Simulation summary

α-Al2O3 (space group R-3c), C on O's site next to La on Al's site, charge -1, spin 1/2, about C1 symmetry, nucleus: Al with 5 O at 1.89 to 2.04 Å and 1 C at 1.96 Å, 1.96 Å from the atom with the most spin by r2SCAN on HSE06 geometries -> quadrupole coupling eQVzz/h of ²⁷Al -13.6 MHz, net spin on the atom (in its Voronoi cell) 0.003 electrons
2H-AlN, boron-for-aluminum substitution complexed with a vacancy on the nitrogen sublattice, charge +2, spin 1/2, about Cs symmetry, nucleus: Al with 3 N at 1.84 to 1.85 Å, with the most spin, mean of 2 alike by PBEsol on HSE06 geometries -> quadrupole coupling eQVzz/h of ²⁷Al 20.4 MHz, net spin on the atom (in its Voronoi cell) 0.241 electrons